r2SCAN+rVV10 run on Cu₂Mg₁₁S₁₂ (P-3m1) finished: work of adhesion to Ag(001) by r2SCAN+rVV10 = 0.84 J/m², wetting ratio with Ag(001) by r2SCAN+rVV10 = 0.33